* gaseous InF2, name: indium difluoride: ωB97X-D3(BJ) zero-point energy 0.079 eV
* H-terminated Si(100)-(2×1), one H per dimer atom, etch step (*Si)2(*SiH)GeH + H2O2(g) → (*Si)(*SiH)GeH(OH) + *Si(OH) (H2O2 breaking the Ge-Si back bond; Ge in place of the reacting Si atom), 1.18 nm² cell: r²SCAN+rVV10 (remark: not checked against measurements) adsorption energy before reaction (negative if bound) -0.31 eV, reaction energy (from the separated reactants to the product) -3.48 eV
* hydroxylated (111)-oriented slab of bixbyite Y2O3 with 3.1 bridged OH groups per nm², Cl atom (in ClMoO2; bonded to Mo) of the adsorbed product of the step O-H* + MoO2Cl2 → O-MoO2Cl* + HCl, coverage 0.52 per nm²: r²SCAN on r²SCAN+rVV10 geometries (remark: the product may have lower forms; less sure, as electrons probably drifted into a level that the hole pulls down) Bader charge of Cl (with the core hole, counting its charge) 0.13 e, adsorbate's gain of Bader electrons with the core hole (which overstates the charge transfer) 0.30
* In-Ga-Zn oxide (amorphous, 1:2:1 metal atomic ratio), O atom (bonded to 3 Ga; 2.64 Å from the defect) at interstitial H (charge +1; as a hydroxyl; nearest metals Ga at 2.5 Å, Ga at 2.5 Å, In at 2.6 Å, Ga at 2.9 Å and Ga at 3.3 Å): HSE06 on r²SCAN geometries (remark: such values missed their lab check; a learned potential made the glass) quadrupole coupling C_Q of ¹⁷O 4.56 MHz
* RhO adsorbed on Rh(211): r²SCAN+rVV10//rev-vdW-DF2 (remark: the same calculation in rev-vdW-DF2 missed its lab check; the slab's lower magnetic state isn't used) formation energy (against Rh(s), H2O(g) and H2(g)) 0.29 eV
* interstitial O2 molecule in a-InGaZnO of composition In:Ga:Zn = 5:1:6, at a site beside a void where it rests at charge 0 as a triplet O2 molecule, with O bonded to no metal, and O bonded to no metal: DD-PBE0 (remark: a learned potential made the glass; not checked against measurements, and a related check on crystals missed; one site in one model) effective correlation energy U 0.98 eV
* the reaction SiHI* → SiI* + H* on Cu(111): rev-vdW-DF2 Si-H distance in the transition state (breaking bond) 1.99 Å, magnitude of the transition state's imaginary frequency (rigid slab) 443 cm-1, net Bader charge on the adsorbate in the transition state 0.03 e, zero-point correction to the forward barrier -0.07 eV
* MoSi2 (C11b structure) with Si replaced by W at the (112)[1-10] STGB, 1.22 solute atoms per nm²: PBEsol + Landauer transport (remark: the same calculation in r2SCAN missed its lab check on pure metals' clean boundaries; may not be converged; sensitive to the cell, as the crystal has few channels) specific resistance added to the clean boundary's -5.1 fΩ m², specific resistance 8.65 fΩ m², mean electron reflection probability 55.5 %, Landauer conductance per area 0.06420 ×10¹⁵ S/m²
* Σ77 (645)[11-2] symmetric tilt grain boundary in bcc W: RPBE (remark: not checked against measurements) work of separation 4.45 J/m²
* free pair of neutral chlorine and niobium atoms, lowest electronic state found, spin-unrestricted: scalar-relativistic MP2 (remark: unlike r2SCAN's) net number of unpaired spins (0.9 Å apart) 0.00, net number of unpaired spins (1.1 Å apart) 0.00, net number of unpaired spins (1.4 Å apart) 2, net number of unpaired spins (1.5 Å apart) 2
* monoclinic hafnium oxide (P21/c), barium–carbon complex (BaHf–CO), charge +2, at a 3-fold site of O, C1 symmetry: RPBE at r²SCAN's lattice (remark: the structure may be metastable in r2SCAN) mean distance from C to 2 O neighbours (for the defect's C) 1.322 Å
* O on N's site in a stack of monoclinic HfO2(010) between TiN(001) electrodes with 3.7 more O per nm², 4.2 Å inside the electrode from interface 1, at a site bonded to 6 Ti, 9.4×10¹³ per cm²: HSE06 (remark: one site in one model) Bader charge of the O atom -1.50 e
* clean RuAl(110), F atom (in F5Mo; bonded to Mo, and to Al of the surface; F-Mo 2.20 Å, F-surface Al 1.83 Å; one of 2 alike) of reacted MoF6 (split into F5Mo (on Al and Ru) and F (on Al and Ru)), coverage 1.00 per nm²: RPBE ΔSCF on r²SCAN+rVV10 geometries (remark: not checked against measurements; other products may be lower) core-level F 1s binding-energy shift (relative to F bonded to Mo in gaseous MoF6, after adding the adsorbate-free surface's work function) -3.90 eV
* amorphous Al2O3 on amorphous InGaZn4O7, Zn atom (bonded to 3 O at 1.86 to 1.94 Å; 3.4 Å from the defect's centre; 1.8 Å into the amorphous InGaZn4O7 from the interface) at an O vacancy with 2 N in place of 2 O beside it (charge +2; 1.2 Å into the amorphous Al2O3 from the interface) in a stack: HSE06 ΔSCF (remark: atoms' shifts narrowly missed their lab check; one small model of the interface; includes a wider rearrangement of the stack) core-level Zn 2p binding-energy shift (relative to the mean line inside the amorphous InGaZn4O7 without the defect) 0.77 eV
* the transition state of the gas-phase protolysis AlF3 + HCl → AlClF2 + HF, singlet path: ωB97X-D3(BJ) H-F distance (forming bond) 1.25 Å, H-F Mayer bond order (forming bond) 0.33
* the transition state of the gas-phase silylation InCl3 + SiH2Cl2 → In(SiHCl2)Cl2 + HCl, singlet path: ωB97X-D3(BJ) In-Cl distance (breaking bond) 2.53 Å, In-Cl Mayer bond order (breaking bond) 0.56, H-Si distance (breaking bond) 1.89 Å, H-Si Mayer bond order (breaking bond) 0.32, In-Si distance (forming bond) 2.75 Å, In-Si Mayer bond order (forming bond) 0.51
* InAl7N8 (Cm), tin incorporated on the aluminum sublattice (SnAl), an ordered alloy, on the 2a site with 4 N neighbours at a mean 1.91 Å: DD-RSH-CAM (remark: a lower state may be missing; this method missed its lab check) transition level above valence band (+1/-1) 4.60 eV, transition level below conduction band (+1/-1) 0.62 eV
* an isolated pair of neutral Se and Cs atoms, lowest electronic state found, head-on collision, by centre-of-mass energy: scalar-relativistic r²SCAN (remark: not checked against measurements) distance of closest approach (at 1 eV) 2.143 Å, distance of closest approach (at 3 eV) 2.028 Å, distance of closest approach (at 10 eV) 1.804 Å, distance of closest approach (at 30 eV) 1.535 Å, distance of closest approach (at 100 eV) 1.219 Å, distance of closest approach (at 300 eV) 0.936 Å
* polar orthorhombic HfO2 (space group 29) with cation-site Sc at 12.5% and compensating O vacancies on 3.12% of the O sublattice, stress-free, one quasi-random Hf28Sc4O62 cell, single domain, axis 1 the long one and 3 along the polarization as counted from fluorite: r²SCAN+rVV10 (remark: not checked against measurements) elastic constant C11 383 GPa, elastic constant C22 400 GPa, elastic constant C33 398 GPa, elastic constant C23 132 GPa, elastic constant C13 116 GPa, elastic constant C12 151 GPa
* amorphous InGaZnO4 (cooled at 270 K/ps), O atom (bonded to 2 In and 1 Ga; to 3 In and 1 Ga without the defect; 3.45 Å from the defect) at interstitial H (charge -1; as a hydroxyl; nearest metals Zn at 2.4 Å, Ga at 2.4 Å, Ga at 2.8 Å, Ga at 3.4 Å and Ga at 3.6 Å): HSE06 on r²SCAN geometries (remark: such values missed their lab check; a learned potential made the glass; metals trap two of the electrons, and in HSE06 such forms are almost never as stable as charge +1; includes a lasting rearrangement of the glass) quadrupole coupling C_Q of ¹⁷O 4.72 MHz
* CC(O)CHCO/Mo(111): rev-vdW-DF2 (remark: this method missed its lab check) formation energy (against CH4(g), H2O(g) and H2(g)) 3.07 eV
* oxygen vacancy with incorporated sulfur near the interface between amorphous Al2O3 and the amorphous InGaZnO4 beneath it, 2.4 Å into the amorphous InGaZnO4 from interface 1: r2SCAN (remark: one site in one model; not checked against measurements) binding energy (positive if bound) relative to a free S atom (charge +1 before and after) 3.59 eV, binding energy (positive if bound) relative to a free S atom (charge 0 before and after) 4.94 eV
* SiMe3(OEt) adsorbed on amorphous Al2O3 with 7.2 OH per nm², coverage 0.90 per nm², intact: RPBE-D3//r²SCAN+rVV10 (remark: not checked against measurements; one small patch, and a learned potential made the glass; the surface is metastable, as it has a lower form) adsorption energy (negative if bound) -1.10 eV
* aqueous conversion of [MoO2(C9H6NO)(OH)(H2O)] (distorted octahedral, singlet, ligand bound by 1 phenolic O and 1 ring N) to [MoO2(C9H6NO)(OH)] (trigonal bipyramidal, singlet, ligand bound by 1 phenolic O and 1 ring N), balanced by liquid water; ligand, in any protonation state: 8-hydroxyquinolinate: ωB97M-V/SMD//B3LYP-D4 with no outer waters (remark: not checked against measurements) standard Gibbs energy change at 25 °C 0.9 kJ/mol
* the aqueous cleavage of the Ge-H bond of Ge(GeH3)(OH)2-H (a cluster model of germanium) by HF, 3 further explicit waters, etchant at 1 mol/L, associative path: ωB97M-V/SMD//B3LYP-D4 (remark: this method missed its lab check; ωB97M-V's barriers for Ge and SiGe are far above those from measured etch rates) gas-phase electronic part of the Gibbs energy barrier at 25 °C 28.5 kJ/mol, continuum solvation part of the Gibbs energy barrier at 25 °C 38.1 kJ/mol, zero-point part of the Gibbs energy barrier at 25 °C 0.5 kJ/mol, thermal enthalpy part of the Gibbs energy barrier at 25 °C -1.0 kJ/mol, entropic (-TΔS) part of the Gibbs energy barrier at 25 °C 53.3 kJ/mol
* gaseous Zn(dmae), name: (2-dimethylaminoethoxo)zinc: ωB97M-V without VV10//ωB97X-D3(BJ) dipole moment 4.71 D
* formation of Mo(NH2)* and HCl* from Mo(NH2)Cl* and H* on the (001) facet of β-Mo2N terminated by both molybdenum and nitrogen: rev-vdW-DF2 (remark: this method missed its lab check; the program warned about an electronic state; the saddle is only one stage's, and another may be higher; DFT didn't follow the whole path) activation barrier from the separately adsorbed reactants 2.98 eV
* amorphous Si3N4 with 4.3×10¹⁴ cm⁻² NH2 and 4.3×10¹⁴ cm⁻² NH, reaction Mo(CO)6 → MoC6O6(NH2)* (in which the surface's Si-N bond parts, with what it took from the surface in brackets) at a full inhibitor layer of trichloro(propyl)silane (bound by Si(nPr)Cl3 + H* → SiC3H7Cl2* + HCl; 2.6 per nm²), 1.16 nm² cell, gas at 10 Pa: transition-state theory on optB88-vdW//r²SCAN+rVV10 (remark: not checked against measurements; a higher saddle may lie on the way; an unconfirmed saddle; its edge-sharing tetrahedra may be unusually reactive; one patch of a glass that a learned potential made; the product can fall back, so it assumes a further step that takes 1 s; the slab has a lower form; with estimated vibrations) log10 of the net rate per site in s⁻¹, ignoring competing reactions (150 °C) -31.2, log10 of the net rate per site in s⁻¹, ignoring competing reactions (250 °C) -26.1, log10 of the net rate per site in s⁻¹, ignoring competing reactions (350 °C) -24.0
* gaseous MoH4, name: molybdenum tetrahydride: ωB97M-V without VV10//ωB97X-D3(BJ) (remark: not checked against measurements) mean static electronic polarizability 7.34 Å³
* single Ru atom on suspended pristine single-layer h-BN, 4% biaxial tension applied: rev-vdW-DF2 on r²SCAN+rVV10 geometries (remark: the same calculation in r2SCAN+rVV10 missed its lab check) binding energy (at its deepest site, against the free atom, positive if bound) 1.52 eV, energy relative to the free atom (at the transition state for passing through) 2.85 eV
* tetragonal PbTiO3 (P4mm), Ge on Pb's site: r²SCAN with HSE06 band edges highest stable charge 2 e, lowest stable charge 0.00 e
* free pair of neutral calcium and thallium atoms, lowest electronic state found, classical scattering by the repulsive part of the potential, by centre-of-mass energy: scalar-relativistic MP2 (remark: not checked against measurements) momentum-transfer cross section (at 100 eV) 4.89 Å², momentum-transfer cross section (at 300 eV) 2.95 Å², momentum-transfer cross section (at 1000 eV) 1.59 Å², momentum-transfer cross section (at 3000 eV) 0.832 Å²